Computed values

* TiPtZn in Cmcm: PBEsol lowest Γ-point phonon frequency excluding acoustic modes (imaginary reported as negative) 61.98 cm^-1, λ 0.688, 300 K electron mean free path 4.254 nm
* tetragonal Al2Co3Ti in P4/mmm, tetragonal: PET-OMat-S (machine-learned potential) lowest Γ-point phonon frequency excluding acoustic modes (imaginary reported as negative) 145.2 cm^-1